Computed values

CaHfIr₂ [#123] by r²SCAN → nearest-neighbour Hf–Ir distance 2.75 angstrom, nearest-neighbour Ca–Ir distance 3.05 angstrom
MnGeBr4 [C2/m] by r²SCAN+U+rVV10 → volume 28 Å^3/atom